[DFT-r2SCAN] fergusonite YNbO₄: B_0 = 151 GPa
[DFT-r2SCAN] tetragonal MnFeCo₄AlSi (space group P4/mmm, #123): B_0 = 221 GPa
[r2SCAN+U] brownmillerite Ca₂MnAlO₅: B_0 = 138 GPa
[DFT-r2SCAN] orthorhombic Ti₂Si (space group Fddd, #70): B_0 = 144 GPa
[DFT-r2SCAN] hexagonal Zr₂Nb₂C₃As (space group P6₃/mmc, #194): B_0 = 225 GPa
[r2SCAN+rVV10] monoclinic Sc₃RuBr₄ (space group P2₁/m, #11): B_0 = 22 GPa
[r2SCAN+rVV10] orthorhombic CdThSe₃ (space group Cmcm, #63): B_0 = 76 GPa
[DFT-r2SCAN] orthorhombic Ru₇RhB₁₆ (space group Imm2, #44): B_0 = 293 GPa
[DFT-r2SCAN] cubic CoNiGa₂ (space group Fm-3m, #225): B_0 = 172 GPa
[r2SCAN+rVV10] GeSi8 (space group P21): B_0 = 92 GPa
[r2SCAN+rVV10] Ba3SiO (space group Pnma): B_0 = 33 GPa
[r2SCAN+U] CuMnVO4 (space group Cmcm): B_0 = 121 GPa
[DFT-r2SCAN] hexagonal CaMn₆Sn₆ (space group P6/mmm, #191): B_0 = 60 GPa
[DFT-r2SCAN] TiW2 (space group Fd-3m): B_0 = 226 GPa
[r2SCAN+rVV10] rhombohedral YGaS₂ (space group R-3m, #166): B_0 = 48 GPa
[DFT-r2SCAN] rhombohedral Zn₃Ga₃O₈ (space group R-3m, #166): B_0 = 187 GPa
[r2SCAN+U+rVV10] triclinic Cu₂B₂O₅ (space group P-1, #2): B_0 = 111 GPa
[DFT-r2SCAN] monoclinic LiSrBiMoO₆ (space group P2₁/m, #11): B_0 = 34 GPa
[r2SCAN+rVV10] orthorhombic NaY₂Rh₂O₇ (space group Cmc2₁, #36): B_0 = 166 GPa
[DFT-r2SCAN] Hg4Hf5N4 (space group P-6m2): B_0 = 127 GPa
[DFT-r2SCAN] rhombohedral NaCa₃IrO₆ (space group R-3c, #167): B_0 = 112 GPa
[r2SCAN+U] tetragonal CuNiMnO₄ (space group P4₁22, #91): B_0 = 181 GPa
[DFT-r2SCAN] V4C3N (space group Pm-3m): B_0 = 299 GPa
[DFT-r2SCAN] PdBi2 (space group Pa-3), no spin: B_0 = 79 GPa
[r2SCAN+rVV10] orthorhombic Au₂SiS₃ (space group C222, #21): B_0 = 21 GPa
[DFT-r2SCAN] sainfeldite (Ca₅(HAsO₄)₂(AsO₄)₂·4H₂O): B_0 = 58 GPa
[DFT-r2SCAN] trigonal Hf₁₂GaC₉Bi₆ (space group P-31m, #162): B_0 = 76 GPa
[DFT-r2SCAN] orthorhombic MnAlB (space group Cmcm, #63): B_0 = 128 GPa
[r2SCAN+rVV10] Ag2Cd3Al (space group P63/mmc): B_0 = 83 GPa
[r2SCAN+rVV10] rhombohedral NaBiS₂ (space group R-3m, #166): B_0 = 47 GPa
[DFT-r2SCAN] NiIn3 (space group P4/nmm): B_0 = 72 GPa
[DFT-r2SCAN] hexagonal HfCoGa (space group P-62m, #189): B_0 = 156 GPa